Simulation summary

r2SCAN+rVV10 on rescaled PBEsol geometries gives an atomic P adsorbate on the (100)-oriented surface of copper (Cu) (Fm-3m) ((9 -1 1) vicinal, unreconstructed, [011] step direction, terrace width 11.4 Å, 1 P/7.6 Å of step, P at step with 2 Cu(foot) + 2 Cu(terrace) + 1 Cu(edge) neighbours) (remark: not checked against measurements) a ΔE vs. lowest-energy terrace site of -0.09 eV. GGA-PBEsol predicts that an atomic C adsorbate on the (100)-oriented surface of titanium(III) nitride (TiN) (Fm-3m) (C adsorbed in the middle of the terrace on unreconstructed vicinal (501), binding to 1 terrace N, 10.5 Å wide terraces, one C every 8.4 Å along the [010] step direction) (remark: not checked against measurements; the surface rearranges with the guest at the step, so a lower structure may exist) has a ΔE vs. lowest-energy terrace site of 0.02 eV. RPBE on rescaled PBEsol geometries gives adsorbed atomic S on the (0001) surface of Ru (P63/mmc) (unreconstructed, with the A step (close-packed, with a square microfacet), on the vicinal (01-19) surface with terraces 10.5 Å wide on average, between A and B steps in turn, one S per 8.1 Å of step, with S at the step, bonded to 2 Ru of the step's foot, 2 Ru of the step's edge and 1 Ru of the terrace) (remark: not checked against measurements) a ΔE vs. lowest-energy terrace site of -0.17 eV. RPBE on rescaled PBEsol geometries gives an atomic F adsorbate on the (110)-oriented surface of nickel monoaluminide (NiAl) (Pm-3m) (unreconstructed vicinal (5 4 -1) surface, steps along [1-11], terrace width 10.5 Å, one F per 9.9 Å of step length, F at a step site, bound to 1 step-edge Al) (remark: not checked against measurements) a ΔE vs. lowest-energy terrace site of -0.56 eV. GGA-PBEsol gives an atomic Cl adsorbate on the (110)-oriented surface of wolfram (W) (Im-3m) (unreconstructed vicinal (5 4 -1) surface, steps along [1-11], terrace width 11.6 Å, one Cl per 8.2 Å of step length, Cl at a step site, bound to 2 step-edge W) (remark: not checked against measurements) a ΔE vs. lowest-energy terrace site of -0.54 eV.